Calculations on La$_{2}$CuAg (space group Pmc2$_{1}$, #26) with r²SCAN yield a width of hyperbolic range of 0.00 eV and a mean interband ε2 from 800 to 2500 nm of 48.
Calculations on Sr$_{2}$TaMoO$_{6}$ (space group I4/m, #87) with r2SCAN+U yield a field gradient Vzz (Sr) of -5.58 ×10²¹ V/m², a field gradient's asymmetry (Sr) of 0.00, a quadrupole coupling size (Sr) of 41.2 MHz, a highest NQR line (Sr) of 6.86 MHz, a field gradient Vzz (Ta) of 1.50 ×10²¹ V/m² and a field gradient's asymmetry (Ta) of 0.00.
Calculations on C$_{10}$H$_{18}$N$_{4}$O$_{6}$ (space group P$\bar{1}$, #2) with HSE06 yield a computed band gap of 5.8 eV.
Calculations on Cs3BiF6 (space group P21/c) with r²SCAN yield a distance to the next valence band of 0.00 eV.